DFT results

tetragonal CaPt2As2 (#129) / DFT-r2SCAN / plasma frequency: 4.09 eV / rms Fermi velocity: 4.92 ×10⁵ m/s / resistivity times mean free path: 17.2 ×10⁻¹⁶ Ω m² / lowest plasma frequency: 2.98 eV / highest plasma frequency: 4.55 eV / resistivity times mean free path along best axis: 13.9 ×10⁻¹⁶ Ω m²
monoclinic Cs2PbHgO4 (#5) / DFT-r2SCAN / mean Bader charge (Cs): 0.85 e / mean Bader charge (Pb): 1.83 e / mean Bader charge (Hg): 0.93 e / mean Bader charge (O): -1.11 e
hexagonal GdHIBr (#186) / r²SCAN+rVV10 shifted to the HSE06 gap / onset of direct absorption at 1 per μm: 4.29 eV / computed onset above band gap: 0.17 eV / onset of direct absorption at 10 per μm: 4.89 eV / direct absorption at 589 nm: 0.00 per μm / efficiency of an ideal solar cell 0.5 μm thick by direct absorption: 0.0 %
tetragonal TiAgZn4 (#123) / DFT-r2SCAN / mean interband ε2 from 800 to 2500 nm: 33
rhombohedral CuNiF6 (#148) / r²SCAN+U / effective density of valence states at 300 K: 1.1e+21 per cm³ / distance to the next valence band of its spin: 0.00 eV / distance to the valence top of the other spin: 0.12 eV
orthorhombic K2Mo2O5(SeO3)2 (#62) / DFT-r2SCAN / energy of formation: -1.74 eV per atom
tetragonal Ir5Zn (#123) / DFT-r2SCAN / electrons per atom (filled shells, Ir 5d): 7.9 / band centre from the Fermi level (filled shells, Ir 5d): -3.81 eV / electrons per atom (filled shells, Zn 3d): 10 / band centre from the Fermi level (filled shells, Zn 3d): -7.37 eV
monoclinic RaAuO2 (#12) / DFT-r2SCAN / hole mass (at 18° from [101]): 0.78 m_e / hole mass (along b): 1.2 m_e / hole mass (at 15° from [10−1]): 1.9 m_e
monoclinic Y2MnCrO6 (#14) / r²SCAN+U / net moment: 0.00 μB per atom
tetragonal NaCaVF6 (#102) / DFT-HSE06 / electron density of states mass: 23 m_e / effective density of conduction states at 300 K: 2.8e+21 per cm³ / hole mass: 38 m_e / hole mass in the lightest direction: 25 m_e / hole density of states mass: 16 m_e / effective density of valence states at 300 K: 1.6e+21 per cm³
Ba2Bi (I4/mmm) / r²SCAN+rVV10 (remark: metallic, and in good metals electrons carry most of the heat) / electronic thermal conductivity by Wiedemann Franz at 300 K (r2SCAN): 5.9 W/(m K) / bulk over shear modulus: 1.58 / longitudinal sound speed: 2.74 km/s / transverse sound speed: 1.61 km/s / mean sound speed: 1.78 km/s / Debye temperature: 150 K / minimum lattice thermal conductivity: 0.26 W/(m K)
hexagonal BaCo2Al9 (#191) / DFT-r2SCAN / mean interband ε2 from 800 to 2500 nm: 16